{"formula": "SrBe2As2", "sg": "I4/mmm", "xc": "BEEF-vdW", "calculated minimum direct energy gap [eV]": 0.872}
{"formula": "monoclinic NaC2S2", "sg": "C2/m, no. 12", "xc": "GW (G0W0 from PBEsol)", "calculated minimum direct energy gap [eV]": 2.783}
{"formula": "rhombohedral Ag3LuBr6", "sg": "R3, no. 146", "xc": "DFT-r2SCAN", "calculated minimum direct energy gap [eV]": 2.583}
{"formula": "trigonal Sc2SSeH2", "sg": "P-3m1, no. 164", "xc": "QSGW", "calculated minimum direct energy gap [eV]": 2.229}
{"formula": "monoclinic Mo3SSe4Te", "sg": "Cm, no. 8", "case": "-2.4% biaxial strain in the (100) plane", "xc": "HSE06+D3(BJ)", "calculated minimum direct energy gap [eV]": 1.855}
{"formula": "SrLu2S2H4", "sg": "I4/mmm", "xc": "DFT-PBEsol", "remark": "doubtful: the gap is so narrow that the bands may be crossed or inverted", "calculated minimum direct energy gap [eV]": 1.599}
{"formula": "Mg3HgO4", "sg": "Cmmm", "xc": "DFT-PBEsol", "calculated minimum direct energy gap [eV]": 1.096}
{"formula": "cubic ordered MgS0.25Se0.75", "sg": "Pm-3m, no. 221", "case": "-0.5% uniaxial strain along [001]", "xc": "vdW-DF2", "calculated minimum direct energy gap [eV]": 1.777}
{"formula": "rhombohedral InGa4Al3Sb8", "sg": "R3m, no. 160", "xc": "r2SCANh+SOC", "calculated minimum direct energy gap [eV]": 0.605}
{"formula": "gamma-InSe", "sg": "R3m", "case": "-3% uniaxial strain along [1-100]", "xc": "HSE06+D3", "calculated minimum direct energy gap [eV]": 1.417, "total energy per atom referenced to zero strain [meV per atom]": 5.283, "uniaxial tensile stress (negative in compression) [GPa]": -1.847, "experiment": "unstrained InSe (rhombohedral, R3m): smallest direct gap = 1.35 eV"}
{"formula": "GaAl5P6", "sg": "C222", "xc": "DFT-HSE06", "calculated minimum direct energy gap [eV]": 2.309}
{"formula": "monoclinic Ba2SrMgZn2Se6", "sg": "C2/m, no. 12", "xc": "DFT-HSE06", "calculated minimum direct energy gap [eV]": 3.103, "harmonic average of the effective mass of holes over crystal directions [mₑ]": 0.581}